- HfNbO8Ti2 (Pmm2, #25), N_O (site 8 of 8), 1 in 16: DFT (LDA) average DOS within approximately ±0.4 eV of the Fermi level 0.235 states/eV per atom
- Au15Pt (P-6m2, #187), Zn_Au (site 2 of 5), 6.67% Zn: r2SCAN+SOC average DOS within approximately ±0.4 eV of the Fermi level 0.318 states/eV per atom
- PRhTa (P31m, #157), C_i^{0}, 27-atom cell: DFT (LDA) (remark: doubtful: the average over energy may be far from the value at the Fermi level itself, and can even change the other way) average DOS within approximately ±0.4 eV of the Fermi level 0.451 states/eV per atom
- O5PRh (C2/c, #15), V_Rh^{0}, 28-atom cell: DFT-PBEsol average DOS within approximately ±0.4 eV of the Fermi level 0.500 states/eV per atom, spin polarisation near the Fermi level -25.36 %, net spin magnetic moment per cell 2.654 Bohr magnetons, maximum spin magnetic moment on a single atom 0.308 Bohr magnetons
- Cu3Ga9InLa6Zn11 (P2, #3): DFT-PBEsol (remark: doubtful: the average over energy may be far from the value at the Fermi level itself, and can even change the other way) average DOS within approximately ±0.4 eV of the Fermi level 0.428 states/eV per atom
- LaIr2Ge (I41/amd): DFT-HSE06 average DOS within approximately ±0.4 eV of the Fermi level 0.290 states/eV per atom
- GaTi6Zn (P4/mmm, #123): DFT-r2SCAN average DOS within approximately ±0.4 eV of the Fermi level 1.071 states/eV per atom
- Ag3S8Ti3 (R-3m, #166): DFT-r2SCAN average DOS within approximately ±0.4 eV of the Fermi level 0.314 states/eV per atom
- InPd2Sb (P-6m2, #187), Si_Sb, 1 in 8: rMS-RPBEl average DOS within approximately ±0.4 eV of the Fermi level 0.456 states/eV per atom
- Ge3Pt4TaY2 (C222, #21), In_Ge (5-fold site), 1 in 9: DFT-r2SCAN average DOS within approximately ±0.4 eV of the Fermi level 0.552 states/eV per atom
- D022 TaPd3 (I4/mmm), Re substituting for Pd (site 2 of 2), 6.67% Re: DFT-r2SCAN average DOS within approximately ±0.4 eV of the Fermi level 0.520 states/eV per atom
- C6MoSi4Zr (Pmm2, #25), V_Zr^{0}, 48-atom cell: DFT-HSE06 average DOS within approximately ±0.4 eV of the Fermi level 0.137 states/eV per atom
- hexagonal OZr (P-62m, #189), In_Zr (6-fold site), 1 in 18: r2SCAN+rVV10 average DOS within approximately ±0.4 eV of the Fermi level 0.177 states/eV per atom
- In14Ni3Pd3 (R3m, #160), Pt_Ni, 1 in 6: DFT-PBEsol average DOS within approximately ±0.4 eV of the Fermi level 0.258 states/eV per atom
- CuPd5Sn2 (Pbam, #55): DFT-r2SCAN average DOS within approximately ±0.4 eV of the Fermi level 0.356 states/eV per atom
- In8N3Sb5 (Cm, #8), V_In^{0} (site 1 of 8), 48-atom cell: r2SCAN+SOC average DOS within approximately ±0.4 eV of the Fermi level 0.258 states/eV per atom
- cubic perovskite FeO3Sr (Pm-3m, #221), Ni_Fe, 1 in 8: DFT-r2SCAN average DOS within approximately ±0.4 eV of the Fermi level 0.130 states/eV per atom, spin polarisation near the Fermi level 21.93 %, net spin magnetic moment per cell 27.7 Bohr magnetons, maximum spin magnetic moment on a single atom 3.212 Bohr magnetons
- KRuPb2O6 (P21/c): DFT-r2SCAN (remark: doubtful) average DOS within approximately ±0.4 eV of the Fermi level 0.240 states/eV per atom, spin polarisation near the Fermi level 6.51 %, maximum spin magnetic moment on a single atom 1.280 Bohr magnetons
- Cr2FeTe4 (C2/m, #12), Bi_Te (5-fold site), 1 in 16: DFT-PBEsol (remark: doubtful) average DOS within approximately ±0.4 eV of the Fermi level 0.699 states/eV per atom, spin polarisation near the Fermi level 16.87 %, net spin magnetic moment per cell 22.26 Bohr magnetons, maximum spin magnetic moment on a single atom 2.944 Bohr magnetons
- AlLa2Pt4Si3 (C222, #21), V_Pt^{0} (site 3 of 3), 30-atom cell: HISS average DOS within approximately ±0.4 eV of the Fermi level 0.416 states/eV per atom
- C4NbSiTa2 (P3m1, #156), P_C (next to 1 Nb and 3 Ta), 1 in 16: r2SCAN+SOC average DOS within approximately ±0.4 eV of the Fermi level 0.364 states/eV per atom
- Si2Ti (P3_212, #153), Zr_Ti, 1 in 9: DFT-r2SCAN average DOS within approximately ±0.4 eV of the Fermi level 0.387 states/eV per atom
- FeCoSi (Pnma): DFT-HSE06 average DOS within approximately ±0.4 eV of the Fermi level 0.314 states/eV per atom, spin polarisation near the Fermi level -38.17 %, maximum spin magnetic moment on a single atom 2.869 Bohr magnetons
- Ta3W13 (Amm2, #38): DFT-HSE06 average DOS within approximately ±0.4 eV of the Fermi level 0.302 states/eV per atom